First-principles data

## trigonal Cm<sub>2</sub>SiAt<sub>2</sub> (space group P-3m1)
r2SCAN+rVV10 results
net magnetisation: 14 μB per formula unit
μ_0M_s: 0.93 T
spin polarization P at the Fermi energy: 100 %

## CmBr2F (space group R3m)
r2SCAN+rVV10 results
net magnetisation: 7 μB per formula unit
μ_0M_s: 0.81 T

## hexagonal CmCl<sub>3</sub> (space group P6<sub>3</sub>/m)
DFT (r2SCAN) results
net magnetisation: 0.00 μB per formula unit

## rhombohedral AlCmO<sub>3</sub> (space group R-3c)
DFT (r2SCAN) results
net magnetisation: 0.00 μB per formula unit

## triclinic Cm<sub>6</sub>OsBr<sub>10</sub> (space group P-1)
r2SCAN+rVV10 results
net magnetisation: 0.00 μB per formula unit